Simulation summary

La2Ti2O7 (Cmc21), -1.5% biaxial strain in the (001) plane by rev-vdW-DF2 → hole mass (harmonic mean over directions) 2.576 m_e, energy relative to the unstrained cell 4.510 meV/atom, mean in-plane stress, positive in tension -3.953 GPa
Mg6CdZnO8 (C2/m), +0.75% uniaxial strain along [100] by DFT (PBE) → hole mass (harmonic mean over directions) 1.061 m_e, energy relative to the unstrained cell 0.415 meV/atom, uniaxial stress, positive in tension 1.961 GPa
InAlO3 (Cm) by SCAN (remark: doubtful) → hole mass (harmonic mean over directions) 2.743 m_e
ordered SrHf0.5Zr0.5O3 (No. 225), at 3 GPa by DFT (r2SCAN) (remark: doubtful) → hole mass (harmonic mean over directions) 1.244 m_e
In2Al3As5 (C2), +2% biaxial strain in the (001) plane, other dimensions held by PBE+D3(BJ) → hole mass (harmonic mean over directions) 0.105 m_e
InSc5N6 (No. 164) by DFT (PBE) → hole mass (harmonic mean over directions) 0.387 m_e
PbSeO3, sheet, +1.5% biaxial strain in its plane by DFT (PBEsol) → hole mass (harmonic mean over directions) 2.318 m_e
ordered ZnS0.2Se0.4Te0.4 (No. 44), -1.6% uniaxial strain along [100] by DFT (LDA) → hole mass (harmonic mean over directions) 0.190 m_e
Sc3Y2Al3N8 (Cm) by DFT (r2SCAN) → hole mass (harmonic mean over directions) 1.025 m_e
CdSnO2 (No. 99), at 1.5 GPa by r²SCAN+rVV10 → hole mass (harmonic mean over directions) 0.681 m_e
SnHfS4 (No. 164) by r²SCAN+rVV10 → hole mass (harmonic mean over directions) 0.922 m_e
LiAgCO3 (P21/c), P21 order with 83% unlike pairs by DFT (PBEsol) (remark: doubtful) → hole mass (harmonic mean over directions) 2.034 m_e
CsCa4AsO3 (P-6m2) by DFT (PBE) → hole mass (harmonic mean over directions) 1.978 m_e
ordered Cd0.75Mg0.25S0.5Se0.5 (No. 156) by DFT (PBE) → hole mass (harmonic mean over directions) 0.375 m_e
chalcopyrite CuAlS2, +2% uniaxial strain along [100] by DFT (PBE) → hole mass (harmonic mean over directions) 0.730 m_e, energy relative to the unstrained cell 1.388 meV/atom, uniaxial stress, positive in tension 1.248 GPa [measured: unstrained CuAlS2 (I-42d): hole mass 1.1 m_e (single crystal, heavy holes, topmost valence band V1, from exciton translation mass 1.0-1.3, exciton reflectivity analysis)]
TiSiO4 (No. 216) by DFT (PBE) (remark: doubtful) → hole mass (harmonic mean over directions) 1.622 m_e